Calculated properties

rVV10 gives an I dopant on a Se site (site 5 of 5) in Cd₃Mg₃Se₅Te in P3m1 (1 in 20) a computed HOMO-LUMO energy gap ΔEHL of 0.000 eV.

mBJ gives BaPtTe in P6₃/mmc a computed HOMO-LUMO energy gap ΔEHL of 0.000 eV.